compound  space group  case  theory  remark  result
1T-niobium(IV) sulfide  No. 164  Br at the S position (Br_S), 1 of 18 replaced  r²SCAN+D3(BJ)  -  density of states within about 0.4 eV of the Fermi level 0.408 states/eV per atom
tantalum silver sulfide TaAgS2  No. 194  (10-10) face, 14.2 Å thick film  HSE06  -  work function 4.50 eV
iron nickel sulfide FeNi2S4  No. 141  Mn at the Ni position (Mn_Ni), 1 of 8 replaced  HSE06  doubtful  net spin moment of the cell 3.406 μB; largest spin moment on one atom 3.223 μB
Ti3Nb3Ge2Si (10-10) surface  No. 189  11.8 Å thick film  HSE12s  doubtful: it includes the strain energy of another functional's geometry  surface energy 2.44 J/m²
magnesium platinum silver oxide Mg2PtAg3O6  -  (010) film, thickness ≈ 14 Å, indexed as {11-20} in the underlying hexagonal cell  HSE06  -  calculated band gap 0.00 eV
sodium hexafluoroscandate (Na3ScF6)  No. 14  (001) face, 16.2 Å thick film  r²SCAN-L  doubtful: it includes the strain energy of another functional's geometry  surface energy 0.49 J/m²
ytterbium nickel phosphide YbNi4P2  No. 136  neutral P vacancy (V_P), supercell of 28 atoms  r2SCAN  -  mean outward shift of the defect site's first shell of neighbours 0.063 Å; largest shift of a host atom 0.239 Å
Zr2NbAu intermetallic  No. 123  (110) face, 9.7 Å thick film  r2SCAN  -  work function 4.07 eV
CsKAs2P  No. 69  Ge at the As position (Ge_As), 1 of 12 replaced  HSE06  -  calculated widest gap near the Fermi level 0.337 eV; calculated gap between filled and empty levels 0.337 eV; net spin moment of the cell 1 μB; largest spin moment on one atom 0.165 μB
copper germanium telluride (Cu2GeTe3)  No. 9  -  HISS  -  density of states within about 0.4 eV of the Fermi level 0.013 states/eV per atom
Rb2HOBr (010) surface  No. 11  6.6 Å thick film  LDA  -  electron affinity 1.88 eV
Ga3AlP3Sb  No. 160  neutral P-on-Ga antisite defect (P_Ga) (next to 4 P), relative to the pure elements, supercell of 32 atoms  SevenNet-l3i5 (machine-learned potential)  -  formation energy 2.12 eV
Te4O9  R-3  Nb substituting for Te (6-fold site), 1 in 8  HLE17  -  net spin moment of the cell 0.980 μB; largest spin moment on one atom 0.071 μB
Rh4PtAl5 intermetallic  No. 123  (110) face, 6.2 Å thick film  PET-OMat-S (machine-learned potential)  -  surface energy 1.59 J/m²
Pb4Cd3S3Se4  No. 8  -  MS-B86bl  doubtful: it includes the strain energy of another functional's geometry  formation energy -0.41 eV per atom
magnesium zinc oxide MgZn6O7  No. 44  -  HSE06  -  calculated widest gap near the Fermi level 2.675 eV; calculated gap between filled and empty levels 2.675 eV
Ba2RuIrGa6  Fm-3m  Ni substituting for Ru, 1 in 4  LDA  doubtful: it includes the strain energy of another functional's geometry  substitution energy 0.42 eV
V4O9Br  No. 8  close dopant pair  HSE06  -  calculated widest gap near the Fermi level 1.153 eV; calculated gap between filled and empty levels 0.755 eV; net spin moment of the cell 2 μB; largest spin moment on one atom 0.978 μB
Ru3CuAl2  P-3m1  (11-20) surface, 4.2 Å film  WC  -  density of states within about 0.2 eV of the Fermi level 1.286 states/eV per atom
LaO2  Immm  Gd substituting for La, 1 in 10  DD-RSH-CAM  -  calculated widest gap near the Fermi level 6.135 eV; calculated gap between filled and empty levels 6.135 eV; net spin moment of the cell 7 μB; largest spin moment on one atom 6.984 μB
MoWS2Se2  P2/m  -  rev-vdW-DF2  -  volume 19.3 Å³ per atom
W4STe7  No. 8  Bi at the Te position (Bi_Te) (site 2 of 7), 1 of 14 replaced  r2SCAN  doubtful: it includes the strain energy of another functional's geometry  substitution energy 1.55 eV
magnesium manganese phosphide MgMnP  No. 129  (100) face, 7.4 Å thick film  HSEsol  doubtful: it includes the strain energy of another functional's geometry  surface energy 1.05 J/m²
Hg2MgZn3SSe5  No. 8  -  PBEsol  -  hole mass (harmonic mean over directions) 0.177 m_e; energy of mixing from Hg2Zn4SSe5 and Hg2Mg4SSe5 in the Cm structure 1.525 meV/atom